An O atom (neighbours In at 2.11 Å (which has 5 O), In at 2.17 Å (5 O), In at 2.28 Å (5 O), In at 2.33 Å (5 O); 2.75 Å from the defect) at an O vacancy (charge +1; the missing O was bonded to 4 In; nearest metals In at 2.0 Å, In at 2.2 Å, In at 2.3 Å, In at 3.0 Å and Ga at 3.2 Å) in amorphous In-Ga oxide (In:Ga = 3:1) was studied in HSE06 on r2SCAN geometries (remark: not checked against measurements; a learned potential made the glass; it may ionize in a larger cell; this form is never the stable one in HSE06), where its ¹⁷O isotropic hfcc equals -75.1 MHz, its ¹⁷O HFC tensor principal value of least magnitude equals -65.5 MHz, its ¹⁷O hyperfine coupling A$_{yy}$ (intermediate-magnitude principal value) equals -65.7 MHz and its principal ¹⁷O HFCC (largest in magnitude) equals -94.1 MHz.